TiTaN in No. 65
functional: PET-OMat-S (machine-learned potential)
VRH shear modulus G: 118.8 GPa
VRH-averaged elastic modulus E: 305.5 GPa